First-principles data

Q: What does transition-state theory on ωB97M-V//r²SCAN+rVV10 give for ethanol adsorbed on OH-terminated amorphous SiO2 (4.1 OH nm⁻²) (lateral cell area 1.45 nm², under 10 Pa of gas) (remark: not checked against measurements; one patch of a glass that a learned potential made; the slab has a lower form)?
A: The log10 of the fractional coverage of physisorbed or chemisorbed intact molecules in equilibrium with the gas at 250 °C, not counting reactions is -4.2.

Task: estimate the transition-state theory on r²SCAN+rVV10 result for tetraisopropoxohafnium adsorbed on β-Si3N4(0001) surface with OH and NH densities of 6.0 and 6.0 nm⁻², respectively (lateral cell area 1.50 nm², under 10 Pa of gas) (remark: not checked against measurements; the slab has a lower form).
Answer: log10 of the fractional coverage of physisorbed or chemisorbed intact molecules in equilibrium with the gas at 250 °C, not counting reactions -1.9

Task: estimate the transition-state theory on r²SCAN+rVV10 result for HfCl4 adsorbed on a full inhibitor layer of 1,2,4-triazole (bound by triazole → C2H3N3*; 3.8 per nm²), less one molecule per cell, on pristine Ru(0001) (lateral cell area 1.57 nm², under 10 Pa of gas) (remark: not checked against measurements; with estimated vibrations).
Answer: log10 of the fractional coverage of physisorbed or chemisorbed intact molecules in equilibrium with the gas at 250 °C, not counting reactions 0.0

Q: What does transition-state theory on HSE06-D3(BJ)//r²SCAN+rVV10 give for MoCl5 adsorbed on a full inhibitor layer of hexanethiol (bound by HexSH + OH* → C6H13S* + H2O; 4.5 per nm²), less one molecule per cell, on OH-terminated amorphous Al2O3 (7.2 OH nm⁻²) (lateral cell area 1.11 nm², under 10 Pa of gas) (remark: not checked against measurements; one patch of a glass that a learned potential made; the slab has a lower form; with estimated vibrations)?
A: The log10 of the fractional coverage of physisorbed or chemisorbed intact molecules in equilibrium with the gas at 400 °C, not counting reactions is -6.8.

Q: What does transition-state theory on optB88-vdW//r²SCAN+rVV10 give for HfCl4 adsorbed on a full inhibitor layer of isopropanol (bound by iPrOH → C3H7O* + ½ H2; 4.0 per nm²) on pristine W(110) (lateral cell area 1.48 nm², under 10 Pa of gas) (remark: not checked against measurements; it binds more strongly between the inhibitors; rates may be too high at low temperature; with estimated vibrations)?
A: The log10 of the fractional coverage of physisorbed or chemisorbed intact molecules in equilibrium with the gas at 250 °C, not counting reactions is -8.7.